Computed values

Calculations on a C atom (in C7H12HfNS; bonded to 3 H and N; one of 2 alike) of the adsorbed product of the step O-Hf(C5H5)(NMe2)2* + H2S → O-Hf(C5H5)(NMe2)(SH)* + HNMe2 (earlier: HfCp(NMe2)3 binds at O-H and loses NMe2 as HNMe2) on silanol-terminated SiO2 (α-cristobalite, (101) face) with 4.9 single ≡Si–OH sites per nm² (adsorbed at a surface density of 0.61 × 10¹⁴ per cm²) with r2SCAN ΔSCF on r2SCAN+rVV10 geometries (remark: its lab check passed, but had no case like this; the product may have lower forms) yield an EB(C 1s) (adsorbate-free surface E_vac = 0, calibrated to one experimental line) of 291.04 eV.
Calculations on Al on Ga's site next to a vacancy of O in InGaZnO4 in P2/m (with its cations ordered, on the O site with 1 Ga + 3 In neighbours at a mean 2.15 Å, net spin 1 μB at charge +1 and 0 μB at charge 0, in a metastable form at charge 0) with HSE06 + one-dimensional multiphonon theory (remark: one charge is never the lowest (negative U); the pair isn't bound at some charges; near or past the s-wave limit, so it only shows fast capture; such values missed their lab check badly, and real capture can be far faster) yield an electron capture cross-section σn at room temperature via direct multiphonon emission, defect charge q = +1 before capture of 3.3e-14 cm², an electron capture cross-section σn at 150 K via direct multiphonon emission, defect charge q = +1 before capture of 5e-15 cm², an electron capture cross-section σn at 450 K via direct multiphonon emission, defect charge q = +1 before capture of 6.6e-14 cm², a Cn (300 K, direct multiphonon capture, defect charge q = +1 before capture) of 7.7e-07 cm³/s and a thermal activation energy of σn near 300 K, electron capture at q = +1 of 0.06 eV.